According to rVV10, a Mg-on-In substitution in Hf3Ti2In3 (No. 193) (16.7% Mg) has a density of electronic states g(E) within roughly 0.4 eV on either side of the Fermi level of 1.207 states/eV per atom.
At the GGA-PBEsol level, SrZrPd2 (No. 123) shows a bulk elastic modulus of 81 GPa.
At the r²SCAN level, a neutral As vacancy in a sheet of SiAsS (36-atom cell) shows an E_vac − E_CBM of 4.79 eV.
According to r²SCAN, a (100) film of CaNi2Ga2 (about 8 Å thick, with Sr for the outermost Ca) has an E_vac − E_F of 3.58 eV.
According to HSE06+D3(BJ), I substituting for Se (3-fold site) in rhombohedral Bi2Se3 (R-3m) (1 in 21) has a calculated widest band gap in the vicinity of the Fermi level of 0.872 eV and a calculated highest occupied to lowest unoccupied eigenvalue gap of 0.000 eV. As measured, undoped Bi2Se3 (R-3m) has a band gap of 0.3 eV (298 K).
At the r²SCAN level, La substituting for W in WAl5 (P6322) (1 in 8) shows a density of electronic states g(E) within roughly 0.4 eV on either side of the Fermi level of 0.285 states/eV per atom.
According to HSE, Mg2LaZn2 (No. 139) (remark: doubtful: it includes the strain energy of another functional's geometry) has a formation energy from the elements of -0.25 eV/atom.
At the r²SCAN level, a slab cut parallel to the (100) plane of TiNi2Al5 (about 8 Å thick (on the ordered crystal's own axes), with Pt for the outermost Al) shows an E_vac − E_F of 4.73 eV.
According to DFT-LDA, BaMg4Ge3 (P4/mmm) has a density of electronic states g(E) within roughly 0.4 eV on either side of the Fermi level of 0.167 states/eV per atom.
According to PBEsol+DMFT, a Br-on-I substitution (site 3 of 3) in NbOI3 (niobium oxytriiodide) (No. 5) (8.33% Br) has a largest lasting magnetic moment of any d shell in the paramagnetic regime of 0.052 Bohr magnetons and a maximum equal-time d-shell moment of 1.564 Bohr magnetons.
According to r2SCAN+SOC, TiNbMo2N4 (No. 187) has a density of electronic states g(E) within roughly 0.2 eV on either side of the Fermi level of 0.401 states/eV per atom.
At the r²SCAN level, a Nb-on-Ta substitution in Ti6TaSiC4 (No. 187) (1 in 4) shows a lattice constant a of 3.045 Å, a lattice parameter c of 18.66 Å, a doped-site bond distance d_avg, averaged over the 12 nearest neighbours of 3.045 Å and a per-atom volume change ΔV/V_0 of 0.077 %.
At the HSE level, the (11-20) surface of CsAcS2 (R3m) (8.8 Å film) shows an ionization energy of 4.59 eV.
At the r2SCAN+SOC level, a P-on-Se substitution (next to 4 Zn) in HgZn3SSe3 (No. 1) (1 in 12) shows a calculated widest band gap in the vicinity of the Fermi level of 1.003 eV and a calculated highest occupied to lowest unoccupied eigenvalue gap of 0.000 eV.
At the PBEsol+SOC level, the (100) surface of Ni3In (I4/mmm) (3.8 Å film) shows an E_surf of 1.75 J/m^2.
At the HSE03 level, Mn2CoO6 (No. 162) (remark: doubtful) shows a calculated band gap of 2.27 eV.